Simulation summary

Crystal & Symmetry & Functional & Remark & Excess enthalpy over a mechanical mixture of Pnma ZnHfO$_{3}$ and Pnma ZnSnO$_{3}$ [meV per atom] \\
\hline
Zn$_{2}$HfSnO$_{6}$ & P2$_{1}$/c, No. 14 & HSE06 hybrid DFT & doubtful: it includes the strain energy of another functional's geometry & -0.631 \\